Compound; Space group; Case; Functional; Mean outward relaxation of the nearest neighbours around the defect [Å]; Largest displacement of a host atom [Å]
Nb₃Ru; P4/mmm; neutral ruthenium vacancy, 32 atoms per supercell; DFT (r2SCAN); -0.047; 0.051
Bi₂Sb₄Se₄Te₅; P1; neutral antimony vacancy (site 2 of 4), 30 atoms per supercell; r2SCAN+D3(BJ); -0.016; 0.212